First-principles data

crystal & symmetry & system & functional & remark & result & observed \\
\hline
Y$_2$CaO$_4$ & Cmc2$_1$, no. 36 & - & DFT-r2SCAN & - & total magnetic moment per atom 0.00 μ_B/atom & - \\
Rb$_7$Cs$_2$I$_9$ & Amm2, no. 38 & - & DFT-r2SCAN & - & volume per atom 58.0 Å^3/atom & - \\
MnGaSb2O6 & P1 & - & r2SCAN+rVV10 & - & theoretical density 5.23 g/cm3; energy relative to the most stable decomposition products 46 meV atom⁻¹; cohesive energy per atom 4.67 eV/atom & - \\
U2Cr & P6/mmm & no spin & DFT-r2SCAN & - & volume per atom 16.4 Å^3/atom & - \\
FeSr$_2$O$_4$ & Cmce, no. 64 & - & r2SCAN+U & the magnetic order is undecided & min(E$_{non}$-FM) − E$_{FM}$ 1 meV per magnetic atom & - \\
Rb3(OH)3·2H2O & Pm & - & r2SCAN+rVV10 & - & energy relative to the most stable decomposition products 12 meV atom⁻¹ & - \\
LaClF$_2$ & Cmcm, no. 63 & - & DD-r2SCANH with spin-orbit coupling & - & computed electronic band gap 8.75 eV & - \\
YOBr (yttrium oxybromide) & R$\bar{3}$m, no. 166 & - & G₀W₀@r2SCAN, before the exciton & - & computed G0W0 band gap without excitonic effects 6.22 eV & - \\
Ta$_3$As$_2$Te$_2$ & R3m, no. 160 & - & r2SCAN+rVV10 & - & theoretical density 10.59 g/cm3; energy relative to the most stable decomposition products 34 meV atom⁻¹; cohesive energy per atom 5.69 eV/atom; D(E$_F$) 0.40 per eV per atom & - \\
Ag$_3$I$_2$Br & P$\bar{3}$m1, no. 164 & - & r2SCAN+rVV10 & - & volume per atom 26.4 Å^3/atom & - \\
Ag3SO4 & P-3 & - & TASK & - & computed electronic band gap 2.82 eV & - \\
Pt$_2$ThLu & Pnma, no. 62 & - & DFT-r2SCAN & - & theoretical density 14.61 g/cm3; energy relative to the most stable decomposition products -20 meV atom⁻¹; cohesive energy per atom 6.78 eV/atom; D(E$_F$) 0.52 per eV per atom & - \\
quadruple perovskite Cr$_4$Cu$_3$YO$_{12}$ & - & - & r2SCAN+U & - & theoretical density 5.90 g/cm3; energy relative to the most stable decomposition products -20 meV atom⁻¹ & - \\
SrSe·2H$_2$O & P4mm, no. 99 & - & r2SCAN+rVV10 & - & theoretical density 3.48 g/cm3; energy relative to the most stable decomposition products 5 meV atom⁻¹; cohesive energy per atom 3.85 eV/atom & - \\
NaSbS$_2$ (sodium antimony disulfide) & Pm, no. 6 & - & r2SCAN+rVV10 & - & theoretical density 3.69 g/cm3; cohesive energy per atom 3.30 eV/atom & NaSbS2 (β, NaCl type, high-temperature modification, Fm-3m): density 3.54 g/cm³ (directly measured, not X-ray density) \\
Au$_2$PbBaSe$_4$ & I222, no. 23 & - & r2SCAN+rVV10 & - & enthalpy of formation -0.71 eV/atom & - \\
Sr8Ca2O9 & R-3m & - & DFT-r2SCAN & - & theoretical density 4.52 g/cm3; energy relative to the most stable decomposition products 56 meV atom⁻¹; cohesive energy per atom 5.13 eV/atom; D(E$_F$) 0.10 per eV per atom & - \\
(H3O)K3(HSO4)4 & P1 & - & G₀W₀@r2SCAN & - & computed minimum direct gap minus fundamental gap from G0W0, excluding exciton binding 0.05 eV & - \\
SnSb2Te4 & R-3m & - & r2SCAN+rVV10 & - & theoretical density 6.37 g/cm3; energy relative to the most stable decomposition products 0 meV atom⁻¹; cohesive energy per atom 2.90 eV/atom & density 6.493 g/cm³ (trigonal, calculated from lattice parameters) \\
Al$_2$ZnCa$_2$N$_4$ & C2/c, no. 15 & - & DFT-r2SCAN & - & theoretical density 3.80 g/cm3; cohesive energy per atom 4.66 eV/atom & - \\
Cu$_2$Eu & Imma, no. 74 & - & DFT-r2SCAN & - & bulk modulus 61 GPa & - \\
scheelite-type potassium periodate & - & - & DFT-HSE06 & - & computed electronic band gap 4.59 eV & - \\
Ba3CaTa2O9 & P-3m1 & - & DFT-HSE06 & - & computed electronic band gap 4.85 eV & - \\
Ni$_4$LiO$_5$ & C2/m, no. 12 & - & r2SCAN+U & - & total magnetic moment per atom 0.00 μ_B/atom & - \\
In$_3$Mg & Pmmn, no. 59 & - & DFT-PBE & - & G 4 GPa; Young's modulus E 11 GPa & - \\
Rh$_2$CoGeO$_6$ & R3, no. 146 & - & r2SCAN+U & - & G 92.6 GPa; Young's modulus E 244 GPa & - \\
Mg$_2$CeC$_2$ & P$\bar{3}$m1, no. 164 & - & DFT-HSE06 & - & computed direct gap E$_g$^dir 1.90 eV & - \\
Cu$_2$SiSe$_3$ & Cc, no. 9 & - & HSE06 with spin-orbit coupling & - & computed electronic band gap 1.38 eV & - \\
ZnBaAs$_2$ & Imm2, no. 44 & - & DFT-r2SCAN & - & volume per atom 25.3 Å^3/atom & - \\
Fe2Sc3Al3O12 & Ia-3d & - & r2SCAN+U & - & largest site-resolved magnetic moment 4.03 μB; magnetisation μ$_{0M}$ 0.00 T; min(E$_{non}$-FM) − E$_{FM}$ -14 meV per magnetic atom & - \\
Zr$_3$Si$_2$B$_4$ & Cmmm, no. 65 & - & DFT-PBE & - & G 99 GPa; Young's modulus E 253 GPa & - \\
CoMn$_2$O$_4$ (cobalt manganite) & Cmcm, no. 63 & - & a learned potential, which relaxed it where DFT didn't & - & volume after relaxation with a machine-learning potential only 9.51 Å^3/atom; formation energy of the structure optimised solely with a machine-learnt potential -1.741 eV/atom; E$_{hull}$ (ML potential only, no DFT relaxation) 128 meV atom⁻¹ & - \\